First-principles data

Q: What does r²SCAN+rVV10 give for In3SbSe3 (Pnma)?
A: The modulus of rigidity (G) is 19 GPa and the Young's modulus (Y) is 47 GPa.

Task: estimate the r2SCAN result for BaSc6Ge2N4 (P4/mmm).
Answer: modulus of rigidity (G) 72 GPa and Young's modulus (Y) 169 GPa

Q: What does r2SCAN give for MgBeSc2O5 (Pbam)?
A: The modulus of rigidity (G) is 84 GPa and the Young's modulus (Y) is 216 GPa.

Q: What does r²SCAN+U give for Al3UMo4O20 (P-1)?
A: The modulus of rigidity (G) is 18 GPa and the Young's modulus (Y) is 46 GPa.

Q: What does r2SCAN give for Ga7TcSi7O24(PO4) (P1)?
A: The modulus of rigidity (G) is 60 GPa and the Young's modulus (Y) is 152 GPa.

Task: estimate the r²SCAN+U result for Mg2Ni2Ta2O9 (P3c1).
Answer: modulus of rigidity (G) 81 GPa and Young's modulus (Y) 212 GPa

Q: What does r2SCAN give for Zr3As (P4_2/n)?
A: The modulus of rigidity (G) is 63 GPa and the Young's modulus (Y) is 161 GPa.

Task: estimate the r2SCAN result for ScMnP (Pnma).
Answer: modulus of rigidity (G) 89 GPa and Young's modulus (Y) 212 GPa

Q: What does r2SCAN give for CaSmAlTiO6 (Pc)?
A: The modulus of rigidity (G) is 115 GPa and the Young's modulus (Y) is 289 GPa.

Q: What does r2SCAN give for Mg2GaF7 (P42/mnm)?
A: The modulus of rigidity (G) is 42 GPa and the Young's modulus (Y) is 107 GPa.

Task: estimate the r²SCAN+rVV10 result for Ge15P8Te3Se (Pm-3n).
Answer: modulus of rigidity (G) 56 GPa and Young's modulus (Y) 138 GPa

Task: estimate the r²SCAN+rVV10 result for Bi3Sb5O12 (I-43m).
Answer: modulus of rigidity (G) 35 GPa and Young's modulus (Y) 88 GPa